Simulation summary

crystal, space group, system, theory, result
Nb₈Ti, I4/mmm, -1.2% biaxial strain in the (100) plane, PET-OMat-S (machine-learned potential), strain energy per atom 2.900 meV atom⁻¹; average in-plane stress (tensile positive) -2.153 GPa
Br₆Cs₃In, Fm3̄m, -, r²SCAN, calculated band gap 3.39 eV
As₂CoW, P6₃/mmc, -, HSE, cell volume per atom 14.6 Å3/atom
Mg4Ti4FeRu3Ni4, P-43m, -, PET-OMat-S (machine-learned potential), longitudinal wave speed c_L in a polycrystal 5.896 km s⁻¹; transverse elastic wave velocity in the polycrystal 3.183 km s⁻¹; Θ_D (elastic) 439.6 K
Ca3AsClBr2, P4/mmm, -, optB88-vdW, E_form -2.23 eV/atom
CsKSeTe, P3m1, +1.2% uniaxial strain along [11-20], DFT-LDA, calculated minimum direct band gap 0.921 eV
alpha-cristobalite GeO₂, -, +2.4% shear strain between [100] and [001], GGA-PBEsol, hole conductivity effective mass (directional harmonic mean) 2.708 m₀; strain energy per atom 1.166 meV atom⁻¹; shearing stress (τ) 1.046 GPa
C2H6Hg2O6Te2, C2/c, at 6 GPa, HSE06+D3, calculated minimum direct band gap 2.889 eV